Calculated properties

HfO<sub>2</sub>, tetragonal, S.G. P42/nmc, cation sites 12.5% In and 12.5% Ta, cell and ions relaxed to zero stress, single Hf<sub>24</sub>In<sub>4</sub>Ta<sub>4</sub>O<sub>64</sub> SQS cell / DFT (LDA) (remark: not checked against measurements; the tetragonal cell is distorted, and is tetragonal only on average) / tr(ε<sub>∞</sub>)/3: 5.25
tetragonal (P42/nmc) ZrO<sub>2</sub> co-doped with Y on 12.5% and Ge on 6.25% of the cation sites, with compensating vacancies on 3.12% of the O sites, cell and ions relaxed to zero stress, single Zr<sub>26</sub>Y<sub>4</sub>Ge<sub>2</sub>O<sub>62</sub> SQS cell / r²SCAN+rVV10 (remark: not checked against measurements) / tr(ε<sub>∞</sub>)/3: 4.87
tetragonal (P42/nmc) HfO2 with La on 6.25% of the cation sites and compensating vacancies on 1.56% of the O sites, clamped to the polar phase's (001) plane at -3% biaxial strain, in its own lowest orientation, one quasi-random Hf30La2O63 cell / r²SCAN+rVV10 (remark: not checked against measurements; the tetragonal cell is distorted, and is tetragonal only on average) / tr(ε<sub>∞</sub>)/3: 4.76
ZrO<sub>2</sub>:In,Ta (6.25 and 6.25 cat%, respectively) in the monoclinic P21/c phase, cell and ions relaxed to zero stress, single Zr<sub>28</sub>In<sub>2</sub>Ta<sub>2</sub>O<sub>64</sub> SQS cell / DFT-PBEsol (remark: not checked against measurements) / tr(ε<sub>∞</sub>)/3: 5.33
tetragonal (P42/nmc) ZrO<sub>2</sub>:Gd with Gd at a cation-site fraction of 6.25% and compensating V_O at an O-site fraction of 1.56%, epitaxial constraint: polar phase (001), biaxial strain -3%, orientation of lowest energy for this phase, 1 SQS, Zr<sub>30</sub>Gd<sub>2</sub>O<sub>63</sub> / DFT (LDA) (remark: not checked against measurements) / tr(ε<sub>∞</sub>)/3: 5.53
tetragonal (P42/nmc) Hf0.5Zr0.5O2 with Sc on 6.25% of the cation sites and compensating vacancies on 1.56% of the O sites, clamped to the polar phase's (111) plane at +2% biaxial strain, in its own lowest orientation, one quasi-random Hf15Zr15Sc2O63 cell / DFT (LDA) (remark: not checked against measurements; the tetragonal cell is distorted, and is tetragonal only on average) / tr(ε<sub>∞</sub>)/3: 5.29
P21/c Hf<sub>0.5</sub>Zr<sub>0.5</sub>O<sub>2</sub> with 9.38% of the cations replaced by Be, charge-balanced by O vacancies at 4.69% site concentration, cell and ions relaxed to zero stress, single Zr<sub>15</sub>Hf<sub>14</sub>Be<sub>3</sub>O<sub>61</sub> SQS cell / DFT (LDA) (remark: not checked against measurements) / tr(ε<sub>∞</sub>)/3: 4.86
Ce-alloyed polar Pca2₁ ZrO<sub>2</sub> with Ce on 18.8% of cation sites, cell and ions relaxed to zero stress, single Zr<sub>26</sub>Ce<sub>6</sub>O<sub>64</sub> SQS cell / DFT (LDA) (remark: not checked against measurements) / tr(ε<sub>∞</sub>)/3: 5.94
tetragonal (P42/nmc) ZrO<sub>2</sub>:La with La at a cation-site fraction of 12.5% and compensating V_O at an O-site fraction of 3.12%, epitaxial constraint: polar phase (111), biaxial strain +2%, orientation of lowest energy for this phase, 1 SQS, Zr<sub>28</sub>La<sub>4</sub>O<sub>62</sub> / DFT (LDA) (remark: not checked against measurements; the tetragonal cell is distorted, and is tetragonal only on average) / tr(ε<sub>∞</sub>)/3: 5.40
tetragonal (P42/nmc) HfO<sub>2</sub>:Al with Al at a cation-site fraction of 6.25% and compensating V_O at an O-site fraction of 1.56%, epitaxial constraint: polar phase (111), biaxial strain +2%, orientation of lowest energy for this phase, 1 SQS, Hf<sub>30</sub>Al<sub>2</sub>O<sub>63</sub> / DFT (LDA) (remark: not checked against measurements; the tetragonal cell is distorted, and is tetragonal only on average) / tr(ε<sub>∞</sub>)/3: 5.01
HfO<sub>2</sub>, tetragonal, S.G. P42/nmc, cation sites 6.25% Al and 6.25% Nb, epitaxial constraint: polar phase (001), biaxial strain +2%, orientation of lowest energy for this phase, 1 SQS, Hf<sub>28</sub>Al<sub>2</sub>Nb<sub>2</sub>O<sub>64</sub> / r²SCAN+rVV10 (remark: not checked against measurements; the tetragonal cell is distorted, and is tetragonal only on average) / tr(ε<sub>∞</sub>)/3: 4.64
monoclinic (P21/c) HfO2 with Ce on 12.5% of the cation sites, with the dopants clustered on neighbouring sites, stress-free, Hf28Ce4O64 cell / DFT (LDA) (remark: not checked against measurements) / tr(ε<sub>∞</sub>)/3: 5.30
monoclinic (P21/c) Hf0.5Zr0.5O2 with Ta on 6.25% of the cation sites and N on 3.12% of the anion sites, stress-free, one quasi-random Hf15Zr15Ta2O62N2 cell / DFT-r2SCAN (remark: not checked against measurements) / tr(ε<sub>∞</sub>)/3: 4.85
polar Pca2₁ Hf<sub>0.5</sub>Zr<sub>0.5</sub>O<sub>2</sub> containing Er on 6.25% of cation sites together with compensating O-site vacancies on 1.56% of O sites, cell and ions relaxed to zero stress, single Hf<sub>15</sub>Zr<sub>15</sub>Er<sub>2</sub>O<sub>63</sub> SQS cell / DFT-HSE06 (remark: not checked against measurements) / tr(ε<sub>∞</sub>)/3: 4.49
tetragonal (P42/nmc) Hf0.5Zr0.5O2 with Ge on 3.12% of the cation sites, stress-free, one quasi-random Zr16Hf15GeO64 cell / DFT-HSE06 (remark: not checked against measurements) / tr(ε<sub>∞</sub>)/3: 4.58
monoclinic (P21/c) HfO2 with In on 6.25% of the cation sites and compensating vacancies on 1.56% of the O sites, stress-free, one quasi-random Hf30In2O63 cell / DFT (LDA) (remark: not checked against measurements) / tr(ε<sub>∞</sub>)/3: 4.94